compound; space group; case; theory; density of states within about 0.2 eV of the Fermi level [states/eV per atom]
Nb; Im-3m; (111) surface, 5.7 Å film; DFT-PBEsol; 0.880